Computed values

Formula; Space group; System; Theory; Remark; Work function [eV]
PtSSe; -; I substituting for Se in a sheet, 1 in 12; AM05; doubtful; 4.97
Ti3Ni; Cmcm, #63; (001) slab, 4.1 Å film; LDA; -; 3.86
Hf2Te; -; (100) film, about 8 Å thick, with Ti for the outermost Hf; PBEsol; -; 4.04
Ba6IrPt; R-3, #148; (11-20) slab, 11.4 Å film; vdW-DF-cx; -; 2.36
niobium(IV) fluoride; I4/mmm, #139; sheet, 1 layer; r2SCAN+rVV10; -; 5.24
CaRh2GaSi; I4mm; (100) surface, 6.2 Å film; r2SCAN+D3(BJ); -; 4.07
RuNi2Cu; P4/mmm, #123; (110) slab, 7.3 Å film; r²SCAN; -; 4.84
ordered MgIn0.8Al0.2; P4/mmm, #123; (101) slab, 9.4 Å film; optB88-vdW; -; 4.02
IrGeP; Pmn21; (110) surface, 10.1 Å film; r²SCAN; -; 4.91
BaAuNiSn2; -; (100) film, about 9 Å thick (on the ordered crystal's own axes); HSE12s; -; 3.77
NiCu2Al2; Cm, #8; (010) slab, 7.1 Å film; vdW-DF3-opt2; -; 4.65
SrNi2Ga2; -; (001) film, about 9 Å thick (on the ordered crystal's own axes), with Au for the outermost Ni; SG4; -; 4.06